Simulation summary

We ran r²SCAN+rVV10 on CsGeClF2 (No. 11) and found that its net magnetic moment μ is 0.0 μB per atom. When LuI2Br (No. 5) is calculated with r²SCAN+rVV10, the net magnetic moment μ is 0.0 μB per atom. When K2Be3SiAs4 (No. 21) is calculated with DFT (r2SCAN), the net magnetic moment μ is 0.0 μB per atom. When behierite (TaBO4) is calculated with DFT (r2SCAN), the net magnetic moment μ is 0.0 μB per atom. When Zn2PCl (No. 33) is calculated with DFT (r2SCAN), the net magnetic moment μ is 0.0 μB per atom. We ran hybrid DFT (HSE06) on Sr2AlSbO6 (Fm-3m) and found that its net magnetic moment μ is 0.0 μB per atom. When Sr3YbS4 (No. 221) is calculated with DFT (r2SCAN), the net magnetic moment μ is 0.0 μB per atom. When ReZn2Ge2 (No. 69) is calculated with DFT (r2SCAN), the net magnetic moment μ is 0.0 μB per atom. When ZnAs (No. 61) is calculated with r²SCANh, the net magnetic moment μ is 0.0 μB per atom. We ran DFT (r2SCAN) on LiBiO3 (No. 148) and found that its net magnetic moment μ is 0.0 μB per atom. We ran DFT (r2SCAN) on LiMoCrAl5 (P4/mmm) and found that its net magnetic moment μ is 0.0 μB per atom. We ran r²SCAN+U on K3CoO4 (No. 121) and found that its net magnetic moment μ is 0.0 μB per atom. We ran DFT (r2SCAN) on BaTaO3F (Cmc21) and found that its net magnetic moment μ is 0.0 μB per atom. When W3Re (No. 223) is calculated with DFT (r2SCAN), the net magnetic moment μ is 0.0 μB per atom. When MgPd2Sn (I4/mmm) is calculated with DFT (r2SCAN), the net magnetic moment μ is 0.0 μB per atom. When LaBiMn2O6 (No. 146) is calculated with DFT (r2SCAN), the net magnetic moment μ is 0.8 μB per atom. When NaSrAu4 (No. 216) is calculated with DFT (r2SCAN), the net magnetic moment μ is 0.0 μB per atom. We ran r²SCAN+rVV10 on LuYS3 (No. 44) and found that its net magnetic moment μ is 0.0 μB per atom. We ran r²SCAN+rVV10 on TlTe2 (P-3m1) and found that its net magnetic moment μ is 0.0 μB per atom. When NaCl-type ThGe is calculated with DFT (r2SCAN), the net magnetic moment μ is 0.0 μB per atom. When Na2HgSiTe4 (No. 121) is calculated with hybrid DFT (HSE06), the net magnetic moment μ is 0.0 μB per atom. We ran DFT (r2SCAN) on BiSc(BO3)2 (No. 148) and found that its net magnetic moment μ is 0.0 μB per atom. We ran BEEF-vdW on RbNaH3 (No. 221) and found that its net magnetic moment μ is 0.2 μB per atom. We ran DFT (PBEsol) on Sc2RuSi (No. 225) and found that its net magnetic moment μ is 0.0 μB per atom. We ran DFT (r2SCAN) on A15 V3Si (No. 223) (remark: the magnetic order is undecided) and found that its net magnetic moment μ is 0.2 μB per atom. We ran r²SCAN+rVV10 on Ba2GeSb4S10 (No. 135) and found that its net magnetic moment μ is 0.0 μB per atom. We ran DFT (PBE) on RbScBrCl2 (No. 63) and found that its net magnetic moment μ is 0.0 μB per atom. We ran r²SCAN+rVV10 on NbWO3Cl4 (No. 8) (remark: the magnetic order is undecided) and found that its net magnetic moment μ is 0.1 μB per atom. We ran hybrid DFT (HSE06) on Rb2SnGeO3 (No. 160) and found that its net magnetic moment μ is 0.0 μB per atom. We ran DFT (r2SCAN) on Mg2IrH2 (I4/mmm) and found that its net magnetic moment μ is 0.0 μB per atom. We ran DFT (r2SCAN) on TlZnF3 (No. 221) and found that its net magnetic moment μ is 0.0 μB per atom. When NbSbO4Cl2 (Pm) is calculated with r²SCAN+rVV10, the net magnetic moment μ is 0.0 μB per atom.